Calculated properties

compound & system & functional & substitutional energy [eV] \\
\hline
rhombohedral BaTiO₃ & Cu(Ti) defect, site fraction 1/9 & r2SCAN+D3(BJ)-ATM & 10.39 \\